DFT results

TiBaN2 (P4/nmm, tetragonal), vanadium substituting for titanium, site fraction 1/8
functional: DFT-PBEsol
remark: doubtful: the moment doesn't fit the electron count, so bands are partly filled on this k-mesh
theoretical largest spacing between adjacent energy levels near the Fermi level: 0.283 eV
theoretical electronic gap between occupied and empty levels: 0.000 eV

ZnAgPS4 (I-4, tetragonal), arsenic substituting for phosphorus (AsP), site fraction 1/5
functional: DFT-PBEsol
substitution energy: 1.04 eV

SnHfSe4 (P-3m1, trigonal), vanadium substituting for tin, site fraction 1/6
functional: HSEsol
highest spin magnetic moment among all atomic sites: 1.512 μB

Pd3NaGe2 (Imma, orthorhombic), platinum substituting for palladium (PtPd) (site 2 of 2), site fraction 1/18
functional: vdW-DF3-opt2
DOS within ~0.4 eV of E_F: 0.263 states/eV per atom

Ga2Zr2Ti (P4/mbm, tetragonal)
functional: DFT-r2SCAN
net magnetization: 0.44 μ_B/atom

GaMnMoC (P-3m1, trigonal), (11-20) facet, film thickness 4.4 Å
functional: DFT-PBEsol
DOS within ~0.2 eV of E_F: 0.631 states/eV per atom
spin polarisation near the Fermi level: 0.23 %
highest spin magnetic moment among all atomic sites: 2.469 μB

Bi2CN17 (P1), close pair
functional: DD-r²SCANH
theoretical largest spacing between adjacent energy levels near the Fermi level: 2.251 eV
theoretical electronic gap between occupied and empty levels: 2.251 eV
total magnetization of the cell: 2 μB
highest spin magnetic moment among all atomic sites: 0.519 μB

RbI2 (I4/mmm, tetragonal)
functional: DFT-r2SCAN
cell volume per atom: 50.6 Å3/atom

Nb4O5 (P42/nmc, tetragonal)
functional: DFT-HSE06
DOS within ~0.4 eV of E_F: 0.173 states/eV per atom

C15 YbFe2 (Fd-3m), neutral H interstitial, 24-atom cell, Yb-rich
functional: DFT-r2SCAN
remark: doubtful: it includes the strain energy of another functional's geometry
defect formation energy: -0.24 eV

PtTe2 (platinum ditelluride) (P63mc, hexagonal), 2D slab, N = 4 layers
functional: r²SCAN+D3(BJ)
DOS within ~0.2 eV of E_F: 0.270 states/eV per atom

Fe8VHf3 (R3m, rhombohedral), neutral vanadium antisite on the hafnium site (next to 12 Fe, 1 Hf and 3 V), calculated in a cell of 36 atoms
functional: DFT-PBEsol
remark: doubtful
DOS within ~0.4 eV of E_F: 1.110 states/eV per atom
spin polarisation near the Fermi level: -13.65 %
total magnetization of the cell: 30.76 μB
highest spin magnetic moment among all atomic sites: 1.774 μB

Lu5Ge3O (P63/mcm, hexagonal), neutral germanium vacancy (VGe), supercell size: 36 atoms, reference: pure elements
functional: AM05
remark: doubtful: it includes the strain energy of another functional's geometry
defect formation energy: 3.80 eV

ZnSr2Ba (P4mm, tetragonal), neutral barium antisite on the strontium site (BaSr) (12-fold site), calculated in a cell of 32 atoms
functional: DFT-PBEsol
DOS within ~0.4 eV of E_F: 1.069 states/eV per atom

14H-lead iodide (P3m1, trigonal), 2D slab, N = 3 layers
functional: TASK
IP: 6.66 eV

BSe (boron monoselenide) (Fmm2, orthorhombic), 2D slab, N = 4 layers
functional: HSE06+D3
theoretical direct band gap: 3.816 eV

NiTi3Zr3Sb2 (P31m, trigonal), neutral titanium vacancy (VTi), calculated in a cell of 27 atoms
functional: r²SCAN+rVV10
DOS within ~0.4 eV of E_F: 0.885 states/eV per atom

AgAlO2 (P63/mmc), (10-10) surface, 5.0 Å film
functional: DFT-HSE06
surface energy σ: 0.77 J m⁻²

PbLa2I2 (R-3m, rhombohedral)
functional: r²SCAN+D3(BJ)
E_form: -1.54 eV per atom

La4Ti3O12 (R-3), Te substituting for Ti (site 1 of 2), 1 in 6
functional: DFT-PBEsol
substitution energy: 8.06 eV

Cu8Ag (R-3, rhombohedral), (0001) facet, film thickness 18.8 Å
functional: DFT-HSE06
work function φ: 4.58 eV

CoRhMnTi (F-43m, cubic), (110) facet, film thickness 8.4 Å
functional: DFT-r2SCAN
remark: doubtful
net magnetization: 1.12 μ_B/atom

Ga4Au3RhCa2 (P-4m2, tetragonal)
functional: DFT-r2SCAN
DOS within ~0.4 eV of E_F: 0.393 states/eV per atom

Al4Cu2NiRu (Amm2, orthorhombic), neutral nickel antisite on the ruthenium site (NiRu), supercell size: 32 atoms, reference: pure elements
functional: AM05
remark: doubtful: it includes the strain energy of another functional's geometry
defect formation energy: 0.27 eV